Simulation summary

Q: What does GLLB-SC give for PbKF3 in R3c?
A: The theoretical excess of the least direct gap over the band gap in GLLB-SC is 0.38 eV.

Q: What does r²SCAN+D4 give for AuPTe in P212121?
A: The volume is 25 Å³ per atom.

Q: What does DFT (r2SCAN) give for MoRbO3 in Pm-3m?
A: The theoretical band gap is 0.0 eV.

Q: What does DFT (r2SCAN) give for ZnCuO2 in Pmma?
A: The formation energy is -1.1 eV per atom.